Simulation summary

According to PBEsol on HSE06 geometries, a defect pair of substitutional Hf on the Zr site and substitutional F on the O site in baddeleyite (zirconia) (charge 0, spin 1/2, on the O site with 3 Zr at a mean 2.09 Å, about C1 symmetry, nucleus: Zr with 7 O at 2.07 to 2.26 Å, 3.39 Å from the atom with the most spin) (remark: hardly checked against measurements for such a metal; the orbital term is left out, and may be large; the isotropic part lacks core polarization) has an axial hyperfine parameter b of ⁹¹Zr (defined by A∥ = a + 2b) of 1.43 MHz.